DFT results

- Ti-site co-substituted CaTiO3 perovskite (1 Ga + 1 Ta, 8-f.u. cell), lowest arrangement found, stress-free, space group P1: r²SCAN+rVV10 (remark: not checked against measurements) ECoN(Ti) 5.9, maximum displacement of titanium atoms from their ideal sites 0.08 Å, average Ta–ligand bond length 1.971 Å, shortest bond distance involving tantalum 1.956 Å, ECoN(Ta) 6, maximum displacement of tantalum atoms from their ideal sites 0.01 Å